Crystal  Space group  System  Theory  Remark  Result
InGaZnO4  P2/m  Zn on Ga's site next to Zn on Ga's site, Ga and Zn ordered in rows, charge +1, spin 3/2, about Cs symmetry, nucleus: Ga with 5 O at 1.84 to 2.15 Å, 3.97 Å from the atom with the most spin, mean of 2 alike  r²SCAN on HSE06 geometries  the isotropic part lacks core polarization; in a test radical the isotropic part was over 25% off the all-electron value  Fermi contact term for ⁶⁹Ga -18.0 MHz; b(⁶⁹Ga) (axial hf term, A∥ = a + 2b) 0.19 MHz
a-In–Ga–Zn–O with cation ratio In:Ga:Zn = 5:1:3  -  O atom (bonded to 1 In, 1 Ga and 1 Zn; 3.23 Å from the defect) at interstitial H (charge +1; as a hydroxyl; nearest metals Ga at 2.4 Å, Zn at 2.5 Å, Zn at 2.6 Å, Zn at 3.1 Å and Ga at 3.2 Å)  LAK on r²SCAN geometries  such values missed their lab check; a learned potential made the glass; includes a lasting rearrangement of the glass  C_Q(¹⁷O) 5.01 MHz
nitrogen diffusion toward the stepped Mo(321) surface from below  -  1.8 N/nm², most stable site at 2.15–4.3 Å depth → most stable site at depth ≤ 2.15 Å  BEEF-vdW + harmonic transition-state theory on rescaled rev-vdW-DF2 geometries and vibrations  -  lg(k/s⁻¹) at 200 °C 3.8; lg(k/s⁻¹) at 300 °C 5.4; lg(k/s⁻¹) at 400 °C 6.5
SiH3Cl adsorbed on TiN(111), with a full layer of NH in the places of the next N  -  coverage 1.08 per nm², intact  r²SCAN+rVV10  an idealized termination  net charge of the adsorbed species by Bader partitioning -0.01 e; adsorbate-induced work function change 0.03 eV
the 180° domain wall on (010) in polar orthorhombic (Pca21) Hf0.5Zr0.5O2  -  with the tetragonal pattern kept and the polar layers in register, cations ordered in planes that alternate along c, at -1% biaxial strain across the polar axis  r²SCAN  not checked against measurements  domain wall formation energy per unit area 380.7 mJ/m²; domain-wall migration barrier for a one-step shift of the whole wall, with O staying in its cation tetrahedron 35.4 mJ/m²; ΔP across the wall (O staying in its cation tetrahedron) 110.7 μC/cm²
gaseous W(NtBu)⁻  -  quartet, anion of: (tert-butylimido)tungsten  B2GP-PLYP-D3(BJ)//ωB97X-D3(BJ)  the doublet is spin-contaminated, so the true gap may differ much  relative electronic energy of the doublet state (quartet = 0) 0.18 eV
Os_Mo in free-standing monolayer 2H-MoS2  -  -  dielectric-dependent range-separated hybrid r²SCAN  -  q_max (stable charge states) 2 e; lower limit of the stable charge-state range -1 e
amorphous Si3N4 with 4.3 NH2 and 4.3 NH per 100 Å² of surface  -  reaction [C4H10O3Si]H* + HfCl4 → [C4H10O3Si]HfCl3* + HCl at a full inhibitor layer of butyltrihydroxysilane (bound by Si(nBu)(OH)3 + NH2* → SiC4H11O3* + NH3; 3.4 per nm²), supercell area 1.16 nm², p_gas = 10 Pa  transition-state theory on HSE06-D3(BJ)//r²SCAN+rVV10  not checked against measurements; from a constrained structure, not a true saddle; its edge-sharing tetrahedra may be unusually reactive; one patch of a glass that a learned potential made; the slab has a lower form; the top may be a constrained point on the way into the layer; with estimated vibrations  Arrhenius activation energy of the reaction from the adsorbed state at 250 °C 0.60 eV; base-10 logarithm of the unimolecular rate constant from the adsorbed state in s⁻¹ at 250 °C 8.6; log10 of the reaction probability per impingement at T = 250 °C -0.6